Calculated properties

crystal	symmetry	theory	result
Fr2ThF6	P-62m	DFT (r2SCAN)	volume 20 Å³ per atom
orthorhombic YScZr₂	Amm2, #38	DFT (r2SCAN)	mean Bader basin volume (Y) 20.4 Å³; mean Bader basin volume (Sc) 16.0 Å³; mean Bader basin volume (Zr) 33.4 Å³
rhombohedral Sc₈P₃Te₄Se	R-3m, #166	DFT (r2SCAN)	resistivity times mean free path along worst axis 60.5 ×10⁻¹⁶ Ω m²
CaLa4P5	Immm	r2SCAN+rVV10	nearest neighbours (La–P) 2.96 Å; nearest neighbours (Ca–P) 3.00 Å
Tl2Pb(TeO3)2	R-3m	r2SCAN+rVV10	nearest neighbours (Te–O) 1.86 Å; nearest neighbours (Pb–O) 2.54 Å; nearest neighbours (Tl–O) 2.74 Å
rhombohedral Zr₃CuZn₈	R3m, #160	DFT (r2SCAN)	volume 16 Å³ per atom
monoclinic Na₅AcO₄	C2/m, #12	r2SCAN shifted to the HSE06 gap	refractive index at long wavelengths 1.75; electronic permittivity 3.08; refractive index at 589 nm 1.79; birefringence at long wavelengths 0.040; birefringence at 589 nm 0.046; Abbe number 26
Ca8PtAg2	Cm	DFT (r2SCAN)	field gradient Vzz (Ag) -6.32 ×10²¹ V/m²; field gradient's asymmetry (Ag) 0.94